Computed values

1. chalcopyrite CdSnAs2 (space group I-42d), Gd substituting for Cd, 1 in 8: DFT-HSE06 (remark: doubtful) net spin magnetisation per cell 7 μB, largest local spin magnetic moment μ_spin 7.070 μB
2. Hg4S2SeTe (space group I-42m), Bi substituting for Te, 1 in 4: DFT-r2SCAN lattice parameter a 6.121 Å, unit cell dimension c 12.55 Å, mean dopant-site bond length (CN = 4) 2.817 Å, volumetric strain based on volume per atom 0.439 %